Relaxed structures from a DFT study of Nb on Sn's site in SnO2 (P42/mnm)

They can include metastable forms and reference structures, such as a clean host or a free molecule. Learned potentials proposed many of the starting structures, and made any amorphous part.

A periodic cell (NbO80Sn39, charge +1), relaxed in HSE06:
120
Lattice="9.5091 -4.7546 -6.3757 -4.7546 -9.5091 6.3757 -9.5091 4.7546 -6.3757" pbc="T T T"
O 0.906 -0.904 -11.235
O 1.446 -3.282 -9.574
O -1.441 -1.446 -9.583
Sn 0 0 -9.555
O -3.281 1.444 -9.576
O -3.839 -5.687 -7.963
O -0.919 -3.832 -7.972
O 3.836 -3.832 -7.976
Sn -2.369 -2.378 -7.969
Sn 2.38 -2.377 -7.972
O -3.817 -0.924 -7.974
O 0.922 -0.921 -7.975
O -5.659 0.914 -7.972
O -3.34 -8.089 -6.376
O -1.466 -6.214 -6.376
O 3.299 -6.209 -6.376
Sn 0.005 -4.752 -6.376
Sn 4.747 -4.751 -6.376
Sn -4.756 -4.746 -6.376
O -3.293 -3.299 -6.376
O 1.458 -3.297 -6.376
O 6.204 -3.292 -6.376
O -6.205 -1.459 -6.376
O -1.448 -1.456 -6.376
Sn -4.741 -0.012 -6.376
Sn 0 0 -6.376
O -8.046 1.45 -6.376
O -3.295 1.453 -6.376
O -5.661 -8.604 -4.859
O -0.938 -8.589 -4.792
O 3.836 -8.588 -4.78
Sn -7.153 -7.11 -4.787
Sn -2.372 -7.121 -4.78
Sn 2.377 -7.131 -4.781
Sn 7.126 -7.141 -4.78
O -3.839 -5.687 -4.788
O 0.918 -5.675 -4.78
O 5.692 -5.673 -4.792
O -5.677 -3.835 -4.78
O -0.919 -3.832 -4.78
O 3.836 -3.832 -4.776
Sn -7.132 -2.377 -4.781
Sn -2.369 -2.378 -4.783
Sn 2.38 -2.377 -4.78
O -8.587 -0.919 -4.78
O -3.818 -0.924 -4.777
O 0.922 -0.921 -4.776
O -5.659 0.914 -4.78
Sn -7.111 2.357 -4.787
O -1.474 -10.952 -3.2
Sn -0.01 -9.499 -3.192
Sn 4.754 -9.51 -3.185
O -3.314 -8.062 -3.207
O 1.45 -8.05 -3.189
O 6.218 -8.054 -3.184
O -6.201 -6.226 -3.198
O -1.464 -6.209 -3.184
O 3.304 -6.213 -3.189
Sn -4.755 -4.755 -3.191
Sn 0 -4.753 -3.185
Sn 4.764 -4.764 -3.192
Sn -9.519 -4.744 -3.184
O -8.059 -3.296 -3.187
O -3.291 -3.3 -3.192
O 1.446 -3.282 -3.178
O -10.973 -1.454 -3.192
O -6.205 -1.458 -3.187
O -1.441 -1.446 -3.169
Sn -9.509 0.002 -3.191
Sn -4.745 -0.01 -3.184
Sn 0 0 -3.196
O -3.281 1.444 -3.176
Sn 2.356 -11.865 -1.589
O 0.904 -10.422 -1.596
O -5.677 -8.588 -1.6
O -0.938 -8.584 -1.599
O 3.832 -8.589 -1.596
Sn -7.135 -7.131 -1.596
Sn -2.386 -7.13 -1.593
Sn 2.377 -7.131 -1.595
O -8.591 -5.677 -1.6
O -3.836 -5.676 -1.596
O 0.922 -5.673 -1.596
O -10.448 -3.835 -1.584
O -5.673 -3.833 -1.596
O -0.916 -3.821 -1.587
Sn -11.881 -2.367 -1.596
Sn -7.132 -2.377 -1.595
Sn -2.383 -2.387 -1.596
Sn 2.398 -2.398 -1.589
O -8.591 -0.92 -1.596
O -3.817 -0.919 -1.584
O 0.906 -0.903 -1.516
O -1.46 -10.961 0
O 3.291 -10.958 0
Sn -0.014 -9.496 0
O -3.307 -8.052 0
O 1.45 -8.049 0
O -10.959 -6.216 0
O -6.213 -6.212 0
O -1.462 -6.209 0
Sn -9.502 -4.757 0
Sn -4.76 -4.756 0
Sn 0.001 -4.763 0
O -8.054 -3.299 0
O -3.289 -3.294 0
O -1.415 -1.419 0
Nb 0 0.001 0
O 0.904 -10.422 1.596
O -5.677 -8.588 1.599
O -0.938 -8.584 1.598
Sn -7.135 -7.132 1.596
Sn -2.386 -7.13 1.593
O -8.591 -5.677 1.6
O -3.836 -5.676 1.596
O -0.916 -3.821 1.587
O -1.474 -10.952 3.2
O -3.314 -8.062 3.206
O -6.201 -6.226 3.198
O -5.661 -8.605 4.859

A periodic cell (NbO80Sn39, charge +1), relaxed in DD-r2SCAN (24.3% exact exchange):
120
Lattice="9.4416 -4.7208 -6.343 -4.7208 -9.4416 6.343 -9.4416 4.7208 -6.343" pbc="T T T"
O 0.903 -0.901 -11.17
O 1.436 -3.262 -9.524
O -1.429 -1.436 -9.533
Sn 0 0 -9.504
O -3.26 1.431 -9.526
O -3.81 -5.65 -7.922
O -0.913 -3.804 -7.93
O 3.808 -3.803 -7.935
Sn -2.352 -2.362 -7.928
Sn 2.364 -2.361 -7.93
O -3.788 -0.92 -7.933
O 0.918 -0.917 -7.933
O -5.621 0.909 -7.93
O -3.314 -8.03 -6.343
O -1.452 -6.167 -6.343
O 3.278 -6.164 -6.343
Sn -4.722 -4.713 -6.343
Sn 0.006 -4.719 -6.343
Sn 4.714 -4.718 -6.343
O -3.272 -3.279 -6.343
O 1.447 -3.276 -6.343
O 6.16 -3.273 -6.343
O -6.158 -1.448 -6.343
O -1.435 -1.444 -6.343
Sn -4.707 -0.013 -6.343
Sn 0 0 -6.343
O -7.991 1.439 -6.343
O -3.273 1.44 -6.343
O -5.623 -8.541 -4.827
O -0.933 -8.526 -4.767
O 3.807 -8.526 -4.755
Sn -7.102 -7.061 -4.761
Sn -2.353 -7.069 -4.754
Sn 2.361 -7.081 -4.757
Sn 7.074 -7.094 -4.754
O -3.81 -5.65 -4.764
O 0.915 -5.637 -4.755
O 5.654 -5.636 -4.767
O -5.639 -3.807 -4.755
O -0.913 -3.804 -4.755
O 3.808 -3.803 -4.751
Sn -7.081 -2.361 -4.756
Sn -2.352 -2.362 -4.758
Sn 2.364 -2.361 -4.756
O -8.523 -0.914 -4.755
O -3.788 -0.92 -4.752
O 0.918 -0.917 -4.752
O -5.621 0.909 -4.755
Sn -7.06 2.34 -4.761
O -1.46 -10.873 -3.183
Sn -0.009 -9.432 -3.175
Sn 4.719 -9.444 -3.169
O -3.291 -8.006 -3.189
O 1.438 -7.995 -3.172
O 6.171 -8.001 -3.166
O -6.156 -6.18 -3.181
O -1.45 -6.162 -3.167
O 3.283 -6.167 -3.173
Sn -9.451 -4.711 -3.168
Sn -4.722 -4.723 -3.174
Sn 0.002 -4.719 -3.169
Sn 4.731 -4.731 -3.175
O -8.003 -3.275 -3.17
O -3.271 -3.28 -3.176
O 1.436 -3.262 -3.161
O -10.891 -1.441 -3.176
O -6.159 -1.447 -3.17
O -1.429 -1.436 -3.153
Sn -9.44 0.001 -3.174
Sn -4.711 -0.01 -3.168
Sn 0 0 -3.182
O -3.26 1.431 -3.16
Sn 2.34 -11.782 -1.581
O 0.9 -10.351 -1.587
O -5.638 -8.525 -1.59
O -0.932 -8.522 -1.59
O 3.803 -8.528 -1.587
Sn -7.084 -7.082 -1.587
Sn -2.369 -7.08 -1.584
Sn 2.361 -7.081 -1.586
O -8.529 -5.639 -1.592
O -3.807 -5.638 -1.587
O 0.918 -5.635 -1.587
O -10.374 -3.806 -1.575
O -5.635 -3.805 -1.587
O -0.911 -3.792 -1.579
Sn -7.081 -2.361 -1.586
Sn -2.368 -2.373 -1.589
Sn 2.381 -2.381 -1.581
Sn -11.794 -2.348 -1.589
O -8.527 -0.916 -1.587
O -3.788 -0.916 -1.575
O 0.903 -0.901 -1.515
O -1.447 -10.882 0
O 3.271 -10.881 0
Sn -0.013 -9.429 0
O -3.285 -7.998 0
O 1.438 -7.995 0
O -10.881 -6.169 0
O -6.168 -6.166 0
O -1.449 -6.163 0
Sn -9.434 -4.724 0
Sn -4.726 -4.723 0
Sn 0.002 -4.729 0
O -7.998 -3.278 0
O -3.268 -3.275 0
O -1.407 -1.412 0
Nb 0 0 0
O 0.9 -10.351 1.588
O -5.638 -8.525 1.591
O -0.932 -8.522 1.591
Sn -7.084 -7.082 1.587
Sn -2.369 -7.08 1.585
O -8.529 -5.639 1.592
O -3.807 -5.638 1.588
O -0.911 -3.792 1.579
O -1.461 -10.873 3.183
O -3.291 -8.006 3.19
O -6.156 -6.18 3.182
O -5.623 -8.541 4.828
